First-principles data

## self-trapped holes (a peroxide at charge +2) in amorphous In-Ga-Zn oxide (In:Ga:Zn = 2:1:2), on atoms within a few Å of an O site at the top of the valence band, originally bonded to Zn at 1.91 Å, Zn at 1.95 Å, In at 2.04 Å, Zn at 2.22 Å
DFT-r2SCAN results
remark: a learned potential made the glass; not checked against measurements, and a related check on crystals missed; a single hole may be bound too weakly; one site in one model; the holes would rather be in the valence band
trap depth E_c − E_t (2+/+): 1.34 eV
trap level E_t − E_v (2+/+): -0.06 eV

## a-In-Ga-Zn-O (In:Ga:Zn = 2:3:1) containing an O_i defect, at a site where it rests at charge 0 as a peroxide ion, with O bonded to Ga at 2.09 Å, In at 2.26 Å, In at 2.42 Å, and O bonded to In at 2.18 Å, In at 2.28 Å
DFT-r2SCAN results
remark: a learned potential made the glass; not checked against measurements, and a related check on crystals missed; the RPA puts such levels lower in energy; one site in one model; includes a lasting rearrangement of the glass
trap depth E_c − E_t (0/2−): 1.01 eV

## hydrogen interstitial (H_i) in amorphous In-Sn oxide with In:Sn = 9:1, 153-atom sample no. 2
DFT-HSE06 results
remark: a learned potential made the glass; not checked against measurements; the RPA puts such levels lower in energy
energy below the CB edge at which the formation energies of the most stable +1 site and the most stable -1 site cross (hydride only for charge -1): -1.38 eV

## oxygen interstitial (O_i) in amorphous Ga-Zn oxide with Ga:Zn = 1:5, at a site where it rests at charge 0 as a peroxide ion, with O bonded to Zn at 2.02 Å, Zn at 2.03 Å, Zn at 2.10 Å, and O bonded to Zn at 1.96 Å, Zn at 2.16 Å
DFT-r2SCAN results
remark: a learned potential made the glass; not checked against measurements, and a related check on crystals missed; a single hole may be bound too weakly; one site in one model; a lower form exists; includes a lasting rearrangement of the glass
trap depth E_c − E_t (−/2−): 0.84 eV
trap level E_t − E_v (−/2−): 0.45 eV

## a-In-Al-Zn-O (In:Al:Zn = 3:1:2) containing an H_i defect, mean over samples
DFT-HSE06 results
remark: a learned potential made the glass; not checked against measurements; the RPA puts such levels lower in energy
energy below the CB edge at which the formation energies of the most stable +1 site and the most stable -1 site cross (hydride only for charge -1): -0.93 eV

## N on O's site in amorphous Ga-Zn oxide (Ga:Zn = 5:1), at an O site originally bonded to Ga at 1.84 Å, Ga at 1.86 Å, Ga at 2.01 Å
HSE06 (relaxed in HSE06) results
remark: a learned potential made the glass; not checked against measurements, and a related check on crystals missed; one site in one model; may include the glass's own relaxation
trap depth E_c − E_t (0/−): 1.22 eV
acceptor ionization energy (0/−): 2.38 eV

## interstitial O in amorphous In-Ga-Zn oxide (In:Ga:Zn = 1:1:2), at a site where it rests at charge 0 as a peroxide ion, with O bonded to Ga at 1.93 Å, Zn at 2.04 Å, and O bonded to Ga at 1.89 Å, Zn at 1.97 Å
HISS results
remark: a learned potential made the glass; not checked against measurements, and a related check on crystals missed; a single hole may be bound too weakly; one site in one model; includes a lasting rearrangement of the glass
trap depth E_c − E_t (0/−): 1.34 eV
acceptor ionization energy (0/−): 2.00 eV

## substitutional hydrogen on an oxygen site, H_O, in amorphous indium tungsten zinc oxide (In:W:Zn = 3:1:2), mean over sites
DFT-HSE06 results
remark: a learned potential made the glass; not checked against measurements; the RPA puts such levels lower in energy; single trapped electrons weren't searched, and may be lower in hybrids; at some sites another trap is over 1 eV lower
trap depth E_c − E_t (+/−): -0.15 eV
energy separation E_C − E_T for the +1/-1 transition, each charge state having made any downhill hop: -0.35 eV

## interstitial O in amorphous Ga-Zn oxide (Ga:Zn = 1:1), at a site where it rests at charge 0 as a peroxide ion, with O bonded to Ga at 1.93 Å, Zn at 2.02 Å, and O bonded to Zn at 1.96 Å, Zn at 1.96 Å
HSE06 (relaxed in HSE06) results
remark: a learned potential made the glass; not checked against measurements, and a related check on crystals missed; the RPA puts such levels lower in energy; one site in one model; may include the glass's own relaxation
trap depth E_c − E_t (0/2−): 1.43 eV

## substitutional Hf on the B site (Hf_B) in freestanding monolayer h-BN
r2SCAN+rVV10 results
remark: the conduction band edge is a weakly bound state; such values missed their lab check
donor ionization energy (+/0): 3.80 eV